orthorhombic Mg₁₄ZnBi (No. 38) by r2SCAN => C44 17.0 GPa, C55 15.5 GPa, C66 16.7 GPa
Fe2Zn (I41/amd) by r2SCAN => ρ × λ (worst axis) 15.7 ×10⁻¹⁶ Ω m², spin polarization of the current 62 %
rhombohedral Ca₃Sb₂Te₂S₄ (No. 166) by r2SCAN+rVV10 => NN Ca–S separation 2.84 Å, NN Sb–Te separation 2.95 Å
tetragonal BaZnSb₂ (No. 139) by r2SCAN+rVV10 => optical absorption per unit volume of a small spherical particle in water between 400 and 700 nm 8.5 μm²/μm³, optical absorption per unit volume of a small spherical particle in water between 700 and 1350 nm 11 μm²/μm³